* second intermediate in the aqueous cleavage of the Si-N bond of Si(NHSiH3)2(NH2)-NH2 (a cluster model of silicon nitride) by F⁻ with NH4⁺, 3 further explicit waters, etchant at 1 mol/L, its parts already together, associative path; at this point: adduct: B3LYP-D4/C-PCM Si–N_LG distance (LG: leaving group) 1.995 Å, new-bond length d(Si–F) 1.739 Å, new bond–leaving group bond angle 179 deg
* transition state 1 of the aqueous Si(OH)₃-NH₂ + HF reaction (Si-N cleavage, silicon nitride cluster model), 4 further explicit waters, etchant at 1 mol/L, associative path; at this point: Si-F forms: B3LYP-D4/C-PCM Si–N_LG distance (LG: leaving group) 1.873 Å, imaginary-mode frequency νi (magnitude) 124 cm-1, forming Si–F bond distance 2.407 Å, ∠(forming bond, bond to LG) 177 deg
* third intermediate in the aqueous cleavage of the Si-N bond of Si(NHSiH3)2(OH)-NHSiH3 (a cluster model of silicon nitride) by HO2⁻ (keeping its O-O bond), 3 further explicit waters, etchant at 1 mol/L, associative path; at this point: adduct: B3LYP-D4/C-PCM Si–N_LG distance (LG: leaving group) 2.072 Å
* initial intermediate of water attack, assisted by H₃PO₄, on the Si-N bond in SiF₃-NHSi(CH₃)₃, a cluster model for SiCN, in aqueous solution, 3 further explicit waters, etchant at 1 mol/L, associative path; at this point: adduct: B3LYP-D4/C-PCM Si–N_LG distance (LG: leaving group) 1.712 Å, new-bond length d(Si–O) 1.859 Å, new bond–leaving group bond angle 90 deg
* fifth transition state in the aqueous cleavage of the Si-N bond of Si(NH2)2F-N(SiH3)2 (a cluster model of silicon nitride) by water (helped by NH3), 3 further explicit waters, etchant at 1 mol/L, associative path; at this point: Si-O forms: B3LYP-D4/C-PCM Si–N_LG distance (LG: leaving group) 1.757 Å, imaginary-mode frequency νi (magnitude) 128 cm-1, forming Si–O bond distance 2.879 Å, ∠(forming bond, bond to LG) 178 deg
* the first intermediate in the aqueous cleavage of the Si-N bond of Si(CH3)(OH)2-NHSiH3 (a cluster model of SiCN) by F⁻ with NH4⁺, 3 further explicit waters, etchant at 1 mol/L, its parts already together, associative path; at this point: adduct: B3LYP-D4/C-PCM Si–N_LG distance (LG: leaving group) 1.741 Å, new-bond length d(Si–F) 1.872 Å, new bond–leaving group bond angle 86 deg
* first intermediate in the aqueous cleavage of the Si-N bond of Si(OSiH3)2(NH2)-NHSiH3 (a cluster model of silicon oxynitride) by HF with HCl, 3 further explicit waters, etchant at 1 mol/L, its parts already together, associative path; at this point: adduct: B3LYP-D4/C-PCM Si–N_LG distance (LG: leaving group) 1.717 Å, new-bond length d(Si–F) 1.731 Å, new bond–leaving group bond angle 91 deg
* the second transition state in the aqueous cleavage of the Si-N bond of SiF3-N(CH3)SiH3 (a cluster model of SiCN) by HF, 3 further explicit waters, etchant at 1 mol/L, associative path; at this point: H transfer: B3LYP-D4/C-PCM Si–N_LG distance (LG: leaving group) 1.794 Å, imaginary-mode frequency νi (magnitude) 914 cm-1
* second reaction intermediate for cleaving the Si–N bond of Si(CH₂SiH₃)(OH)₂–NHSiH₃ (a cluster representing SiCN) with OH⁻ and N(CH₃)₄⁺ in water, 3 further explicit waters, etchant at 1 mol/L, its parts already together, associative path; at this point: adduct: B3LYP-D4/C-PCM Si–N_LG distance (LG: leaving group) 2.052 Å
* third transition state for cleavage of the Si-N bond of SiF₃-NHCH₃, a cluster model of SiCN, by HF in the presence of H₃O⁺ in aqueous solution, 3 further explicit waters, etchant at 1 mol/L, its parts already together, associative path; at this point: Si-N breaks and H transfer: B3LYP-D4/C-PCM Si–N_LG distance (LG: leaving group) 2.735 Å, imaginary-mode frequency νi (magnitude) 172 cm-1
* first intermediate in the aqueous cleavage of the Si-N bond of Si(NH2)(OH)2-N(SiH3)2 (a cluster model of silicon nitride) by HF with HCl, 3 further explicit waters, etchant at 1 mol/L, its parts already together, associative path; at this point: adduct: B3LYP-D4/C-PCM Si–N_LG distance (LG: leaving group) 1.744 Å, new-bond length d(Si–F) 1.723 Å, new bond–leaving group bond angle 93 deg
* the intermediate in the aqueous cleavage of the Si-N bond of Si(OSiH3)3-NHSiH3 (a cluster model of silicon oxynitride) by HF with HCl, 3 further explicit waters, etchant at 1 mol/L, its parts already together, associative path; at this point: adduct: B3LYP-D4/C-PCM Si–N_LG distance (LG: leaving group) 1.966 Å, new-bond length d(Si–F) 1.722 Å, new bond–leaving group bond angle 179 deg